First-principles data

At the DFT (r2SCAN) level, CeFe2BeB5 [Imm2] shows a G of 163.3 GPa and a Young's modulus of elasticity of 381 GPa.
At the DFT (r2SCAN) level, ScAl3N4 [Pm-3m] shows a G of 203 GPa and a Young's modulus of elasticity of 480 GPa.
According to r²SCAN+U, Cu₂NiF₈ [No. 13] has a G of 50 GPa and a Young's modulus of elasticity of 125 GPa.
At the DFT (r2SCAN) level, La9Cr2Ti4N18 [C2/m] shows a G of 73 GPa and a Young's modulus of elasticity of 189 GPa.